First-principles data

CaO6PbSn2 (P4/mmm, #123) was studied in vdW-DF-C09 (remark: doubtful: it includes the strain energy of another functional's geometry), where its formation energy equals -1.85 eV atom⁻¹.

ZrNb3Si2Ge2 (Pmm2) was studied in PET-OMat-S (machine-learned potential) (remark: doubtful: it relaxed to a cell whose proportions differ from the given one's by over 8%), where its formation energy equals -0.34 eV atom⁻¹.